SnSO<sub>3</sub> (space group #11) | HSE06@PBE | computed minimum direct energy gap: 3.928 eV